Simulation summary

amorphous In-Ga-O with In:Ga = 2:1, O atom (bonded to 3 In and 1 Ga; 3.54 Å from the defect) at interstitial H (charge -1; as a hydroxyl; nearest metals Ga at 2.4 Å, In at 2.5 Å, In at 2.6 Å, In at 2.6 Å and In at 2.9 Å) by HSE06 on r2SCAN geometries (remark: such values missed their lab check; a learned potential made the glass; it may ionize in a larger cell; metals trap two of the electrons, and in HSE06 such forms are almost never as stable as charge +1) -> electric quadrupole coupling constant C_Q of the O-17 nucleus 3.28 MHz
monoclinic HfO2 (P21/c), Al on Hf's site next to In on Hf's site, charge -1, spin 1/2, about C1 symmetry, nucleus: Hf with 7 O at 2.04 to 2.25 Å, 6.69 Å from the atom with the most spin by DD-PBE0 on HSE06 geometries (remark: this charge is never the stable one) -> atomic spin population (Voronoi partitioning) 0.000 electrons